Simulation summary

Formula	Space group	Case	Functional	Remark	Result
Zr2TiN3	Immm, orthorhombic	dilute O impurity	r2SCAN	-	enthalpy of solution of O substituting for N -4.62 eV; heat of solution of oxygen on the nitrogen sublattice at the solubility limit 0.49 eV; change in supercell volume on replacing one nitrogen atom with oxygen 0.7 Å^3
Sr(N3)2 (strontium diazide)	Fddd, orthorhombic	neutral point defect V_N, μ_N at the N-rich limit	r²SCANh	-	formation enthalpy 0.6 eV
Ga5As3Te3	Cm, monoclinic	(001) surface plane	r²SCAN+rVV10	-	surface energy γ 0.7 J m-2
CrSe2	P-3m1	scheme: MBD-FI, parts: layers	HSE06+TS (on r²SCAN+rVV10's structures)	-	exfoliation energy from HSE06 with the Tkatchenko–Scheffler correction 36.7 meV Å⁻²
La2BiN	P4/nmm, tetragonal	-	r²SCAN+rVV10	-	volume 27 A^3/atom
Ba8Nb7O24	P-3m1, trigonal	(0001) surface plane	r2SCAN	on (0001), C next to Nb, H to O	r2SCAN final-state (FS) energy of CH4 split into neighbouring adsorbates 2.39 eV
ordered GeTe0.5S0.5	R3m, rhombohedral	-	the study of doping limits (r²SCAN+rVV10, against HSE06's band edges)	-	CBM energy minus n-type Fermi-level pinning energy 0.69 eV
GaOF	P4_12_12, tetragonal	-	r2SCAN	-	net magnetic moment μ 0.0 μB per atom
CaCu3Ru4O12 (calcium copper ruthenate)	Im-3, cubic	-	PBEsol	-	modulus of rigidity 88 GPa; Young's modulus of elasticity 236 GPa
β-tungsten monoboride	-	-	r2SCAN	-	crystal elongation from the Wulff construction 1.05; flatness of the Wulff construction 1.06; largest {hkl} Wulff area fraction 65 %; weighted surface energy of the Wulff shape 2.43 J m-2; formation energy ΔE_f for a 5 nm crystallite -0.155 eV atom⁻¹; degree of sphericity of the equilibrium crystal habit 0.90
NaAu2Al2	P4/nmm, tetragonal	-	r2SCAN	-	calculated band gap E_g 0.0 eV
CaTeO3 (calcium tellurite)	Pca2_1, orthorhombic	(114) surface plane	r²SCAN+rVV10	-	surface energy γ 0.5 J m-2